Computed values

In2STe2 (I41md) was studied in HSE06, where its lattice parameter a equals 7.888 angstrom, its c-axis lattice parameter equals 13.26 angstrom, its mass per unit volume equals 4.161 g cm⁻³, its mean distance to the closest neighbouring atom equals 2.574 angstrom and its mean separation ⟨d⟩ between sulfur and its 2 closest neighbors equals 2.419 angstrom. Within PBEsol, ZrSi2Ge3 (#156) (remark: without LO-TO splitting) is found to have a maximum zone-center phonon frequency (no LO-TO splitting) of 381 1/cm. Within r²SCAN0, Li2TlGaTe4 (#82) (+2% uniaxial deformation along [001], cell otherwise fixed) is found to have a computed minimum vertical band gap of 2.470 eV. Ti2VAlC2 (#156) (constrained to the Ti2NbAlC2 lattice) was studied in LDA, where its N(E) within ~0.4 eV of EF equals 0.403 states/eV per atom.